First-principles data

DFT-r2SCAN gives Al2Na2S3Se in Fmm2 a high-frequency dielectric constant of 4.42, a min. optical phonon freq. of 43 1/cm, an ω_max(Γ) with LO–TO splitting of 491 1/cm and a frequency of Na vibrating in phase with its periodic images of 119 1/cm.
r2SCAN, of the electrons alone, at long wavelengths predicts that cubic antiperovskite Mg3NSb has a refractive index n of 3.220 and an optical anisotropy Δn of 0.000.